DFT results

## decomposition of chemisorbed or physisorbed Ti(NH)I to surface-bound TiNI and H on N/Ti-terminated TiN(100)
rev-vdW-DF2 results
remark: this method puts whole depositions too far uphill
reaction energy with each species adsorbed separately: 0.94 eV